Simulation summary

the gas-phase dissociative ionization e⁻ + WO2(OMe)2 → WO2(OMe) + OCH3⁺ (rearranged) + 2 e⁻ | B2GP-PLYP-D3(BJ)//ωB97X-D3(BJ) (remark: not checked against measurements) | thermochemical threshold at 0 K 11.91 eV
gas-phase dissociative ionization e⁻ + InMe(NH2)2 → InMe(NH2)⁺ + NH2 + 2 e⁻ | CCSD(T)//ωB97X-D3(BJ) (remark: not checked against measurements) | thermochemical threshold at 0 K 9.44 eV
electron-impact dissociative attachment of OsO3 gas forming OsO2 and O⁻ | B2GP-PLYP-D3(BJ)//ωB97X-D3(BJ) (remark: not checked against measurements) | thermochemical threshold at 0 K 5.02 eV
electron-induced dipolar dissociation of gaseous SeOF into O⁻ and SeF⁺ | ωB97M-V//ωB97X-D3(BJ) (remark: not checked against measurements) | thermochemical threshold at 0 K 12.59 eV
gas-phase dissociative ionization e⁻ + InMe2(nPr) → InMe(nPr) + CH3⁺ + 2 e⁻ | ωB97M-V//ωB97X-D3(BJ) (remark: not checked against measurements) | thermochemical threshold at 0 K 12.47 eV
gas-phase ion-pair formation e⁻ + c-C3F6O → C3F5O⁺ (SMILES FC(F)(F)[C]1OC1(F)F) (rearranged) + F⁻ + e⁻, parent molecule: hexafluoropropylene oxide | CCSD(T)//ωB97X-D3(BJ) (remark: not checked against measurements) | thermochemical threshold at 0 K 10.06 eV
gas-phase DEA reaction BrF5 + e⁻ → BrF4⁻ + F | PBE0-D3(BJ)//ωB97X-D3(BJ) (remark: not checked against measurements) | thermochemical threshold at 0 K -2.89 eV
gas-phase dissociative ionization e⁻ + 2-C4F8 → CF3CFCFCF2⁺ + F + 2 e⁻, parent molecule: (E)-octafluoro-2-butene | B2GP-PLYP-D3(BJ)//ωB97X-D3(BJ) (remark: this method's mean absolute error is over its lab check's limit) | thermochemical threshold at 0 K 13.17 eV
the gas-phase dissociative ionization e⁻ + ZnMePh → ZnMe + Ph⁺ + 2 e⁻ | r2SCAN-D4//ωB97X-D3(BJ) (remark: not checked against measurements) | thermochemical threshold at 0 K 11.54 eV
gas-phase dissociative ionization e⁻ + AlH2(NMe3) → AlH(NMe3) + H⁺ + 2 e⁻ | ωB97M-V//ωB97X-D3(BJ) (remark: not checked against measurements) | thermochemical threshold at 0 K 15.83 eV
gas-phase dissociative electron attachment e⁻ + ZrCl3(OiPr) → ZrCl2(OiPr)⁻ + Cl | r2SCAN-D4//ωB97X-D3(BJ) (remark: not checked against measurements) | thermochemical threshold at 0 K 4.31 eV
gas-phase DEA reaction SiFCl + e⁻ → SiF⁻ + Cl | ωB97M-V//ωB97X-D3(BJ) (remark: not checked against measurements) | thermochemical threshold at 0 K 4.00 eV